Crystal, Case, Theory, Remark, Result
Ge-I, "Se_Ge, defect charge +1, spin moment 1 μB, 1×10²⁰ defects per cm³, phonon-electron scattering not included", PBEsol (partly with r²SCAN force constants) + T-matrix and Boltzmann transport, "the same calculation in r2SCAN missed its lab check on dopants that give free carriers; leaves out scattering by the defect's spin or reorientation; from a small supercell, whose images affect the defect strongly; the host's gap nearly or wholly closes in this functional; sensitive to a small gap between the defect's levels", relative lowering of the 300 K lattice thermal conductivity 30 %; defect contribution to the thermal resistivity at room temperature 8.6 m K/kW
gas-phase dissociative electron attachment e⁻ + IrCp(CO)(N2) → Ir(CO)(N2)⁻ + Cp, -, ωB97M-V//ωB97X-D3(BJ), not checked against measurements; far from the other functionals, thermodynamic threshold energy at 0 K 2.31 eV
bare Ru(0001), "ordered monolayer of the amine C4H11N (R-NH2 → RNH2*, R = butyl), 3.97 molecules per nm², 1 per cell", BEEF-vdW on rev-vdW-DF2 geometries, this kind of calculation missed its lab check; such changes were mostly too negative, work-function modification Δϕ due to the coating -2.61 eV
antipolar orthorhombic (Pbca) HfO2 with uncompensated vacancies on 3.12% of the O sites, "stress-free, Hf32O62 cell", r2SCAN, not checked against measurements, total energy relative to the ferroelectric orthorhombic phase (Pca21) -16.4 meV per formula unit
"amorphous Si3N4, surface groups: 4.3 NH2/nm² + 4.3 NH/nm²", "reaction PH2(tBu) → C4H10P* + H* (by P-H scission, with the H going to the surface's N, opening one of the surface's Si-N bonds; PH2(tBu) = (tert-butyl)phosphine), 1.16 nm² surface unit cell", r²SCAN+rVV10, not checked against measurements; its edge-sharing tetrahedra may be unusually reactive; one patch of a glass that a learned potential made; the slab has a lower form, ΔEr for forming the adsorbed products from the non-interacting reactants 0.26 eV
am-HfO2 with 6.7 F per nm² of surface, "reaction Hf(OCH3)2* + 2 F* → Hf vacancy + HfF2(OCH3)2(g) at a top Hf atom (originally bonded to 5 F and 1 O), surface unit cell of 1.19 nm²", r²SCAN+rVV10, "not checked against measurements; one patch of a glass that a learned potential made; the surface is metastable, as it has a lower form", energy cost of releasing the etch product from the surface into the gas phase 5.02 eV
polar orthorhombic ZrO2 with Ce substituting for 12.5% of the cations, "ε_biax = +2%, (001) film, one Zr28Ce4O64 SQS, monodomain, axes: 1 long, 3 along P (P = 0 in fluorite)", r²SCAN+rVV10, not checked against measurements, elastic stiffness constant C11 233 GPa; elastic stiffness constant C22 347 GPa; elastic stiffness constant C33 331 GPa; elastic stiffness constant C23 112 GPa; elastic stiffness constant C13 72 GPa; elastic stiffness constant C12 74 GPa
H-terminated Si(001)-(2×1), "reaction Si2H6(g) + H* → SiH3* + SiH4(g) (exchange with a surface group; the molecule's Si atom gives one of its own H atoms to the leaving group, and takes the surface's) at a surface Si atom, surface cell area 2.36 nm²", HSE06-D3(BJ)//r²SCAN+rVV10, not checked against measurements, Ea (relative to the adsorbed state) 1.88 eV; apparent activation energy (TS relative to the separated reactants) 1.35 eV; activation energy of the reverse reaction starting from the adsorbed products 1.94 eV; overall kinetic barrier for reaction and desorption (largest cumulative climb between any state and a later one) 1.88 eV
reaction Ir(MeCp)* + H* → Ir* + MeCpH* on Ir(111), MeCpH: 1-methylcyclopentadiene, harmonic transition-state theory on optB88-vdW//rev-vdW-DF2, "the same calculation in rev-vdW-DF2 missed its lab check on barriers; the saddle is only one stage's, and another may be higher; a much lower path may exist; DFT didn't follow the whole path", "log10(kf/s⁻¹) at 200 °C, per site at unit coverages -8.9; log10(kf/s⁻¹) at 300 °C, per site at unit coverages -5.5; log10(kf/s⁻¹) at 400 °C, per site at unit coverages -3.0; log10 of the reverse reaction rate per site in s⁻¹ at unit coverages and 300 °C 6.5"
"H-passivated GaN(0001), except at the reaction site", "reaction CH3* + H* → CH4(g) (recombinative desorption) at two neighbouring top atoms (Al-CH3 and Ga-H), θ_H = 0.75 ML, cell area 1.05 nm²", transition-state theory on RPBE//r²SCAN+rVV10, r2SCAN+rVV10 missed its lab check on barriers, "log k (base 10, s⁻¹), 700 °C 2.5; log k (base 10, s⁻¹), 900 °C 4.3; log k (base 10, s⁻¹), 1100 °C 5.6"
aqueous-phase hydrolysis of the Si-O linkage by water in the Si(OSiH3)2Cl-OSiH3 cluster representing SiO2, "associative pathway in pure water, 3 extra explicit H2O", LC-ωPBE-D3(BJ)/SMD//B3LYP-D4, this method missed its lab check, "ΔG of the reactant complex vs. separated reactants (25 °C) 26.6 kJ/mol; Gibbs free energy of the first transition state (Si-O bond formation) relative to the separated reactants at 25 °C 50.8 kJ/mol; relative Gibbs energy of intermediate 1 (adduct, 25 °C, separated reactants = 0) 41.6 kJ/mol; Gibbs free energy of the second transition state (H transfer) relative to the separated reactants at 25 °C 64.5 kJ/mol; second-intermediate free energy referenced to the free reactants (adduct, 25 °C) 59.1 kJ/mol; Gibbs free energy change for forming the third intermediate (adduct) from the isolated reactants at 25 °C 51.6 kJ/mol"
amorphous CaMgSi2O6, "reaction Si-O + H2O → Si-OH + H-O of one molecule with one Si-O bond, at one 1.91 Å bond picked for a low product, with the attacked Si bonded to 5 O, and the leaving O to 2 Si and 1 Mg at angles of 93° and 138° to the bond", PBE0-D3(BJ) on r²SCAN+rVV10 geometries, a learned potential made the glass, calculated band gap Eg at Γ of the pristine host (no molecule present) 6.59 eV; calculated Γ–Γ gap of the periodic cell at the reactant-complex geometry 6.66 eV; calculated product-state energy gap of the cell at the Gamma point 6.25 eV